Formula	Case	Theory	Remark	out-of-plane IR intensity per cell [km/mol]
clean germanium (100) surface with p(2×2) dimer buckling	band of the Ge-Cl stretch of Cl bonded to Ge (one mode per cell) at the reacting site after the step MoO2Cl2 → MoO2Cl* + Cl*, 1.3 nm² surface cell	rev-vdW-DF2	not checked against measurements; the product may have lower forms	4.5
β-Si3N4(0001) with 6.0 NH2 and 6.0 NH per nm²	band of the N-H stretch of hydrogen-bonded NH2 bonded to Hf and Si (one mode per cell) at the reacting site before the step N-H* + N-HfCl3* → (N)2HfCl2* + HCl (earlier: HfCl4 binds at N-H and loses Cl as HCl), 1.5 nm² cell	rev-vdW-DF2	not checked against measurements	29